Calculated properties

PBEsol predicts that the Ca-Y-Li-Pb compound CaYLi2Pb2 (P-3m1, No. 164) has a volume per atom of 24.3 A^3/atom.
PBEsol predicts that the hafnium titanium chromium carbide HfTi2CrC4 (C2/m, No. 12) (remark: without LO-TO splitting) has a maximum zone-center phonon frequency (no LO-TO splitting) of 738 1/cm.
rev-vdW-DF2 predicts that VTaSSe3 (P3m1, No. 156) has a volume per atom of 20.1 A^3/atom.
PBEsol predicts that MoSn2 (Fddd) has an enthalpy of formation of -0.06 eV per atom.
PET-OMAD-S (machine-learned potential) predicts that SrCaY4O8 (Amm2) (+2.4% biaxial strain in the (001) plane) has a volume per atom of 14.6 A^3/atom.
rev-vdW-DF2 gives AgSbS2 (Pma2, No. 28) (remark: doubtful) a n(589 nm) of 2.770.
HSE06+D3 gives C6H4N2O (P21/c, No. 14) (at p = 1 GPa) a calculated energy band gap of 3.46 eV.
HSE06 gives the Rh-Al compound RhAl2 (Fm-3m, No. 225) a volume per atom of 16.4 A^3/atom.
HISS predicts that n-butane (C4H10) (at p = 3 GPa) has a calculated Eg (direct) of 9.801 eV.
HSE06 gives the scandium tungsten oxide Sc6WO12 (R-3, No. 148) (at p = 1.5 GPa) a calculated Eg (direct) of 4.351 eV.
TM gives the titanium rhenium telluride TiReTe4 (Pmmn, No. 59) a N(E) within ~0.4 eV of EF of 0.500 states/eV per atom.
MACE-MPA-0 (machine-learned potential) gives the U-Ni compound UNi5 (F-43m, No. 216) a volume per atom of 13.0 A^3/atom.